Compound  Space group  System  Functional  E_f [eV/atom]
Mo2Cr3Si  P63/mmc  -  r²SCAN  -0.05
MgZr3Cu4 intermetallic  R-3m  -  GGA-PBE  -0.13
potassium magnesium cobalt fluoride (K2MgCoF6)  Fm-3m  -  r²SCAN  -3.10
cubic K2NiFeC6N6  -  -  r²SCAN  -0.13
lanthanum rhodium germanide (LaRh3Ge2)  P6/mmm  spin-unpolarized  r²SCAN  -0.89
cobalt titanium tantalum telluride (Co2TiTa2Te4)  P-3m1  -  r2SCAN+rVV10  -0.45
chromium osmium oxide (CrOsO4)  P21212  -  r2SCAN+U  -1.71
BaZnSb  P-62m  -  r²SCAN  -0.63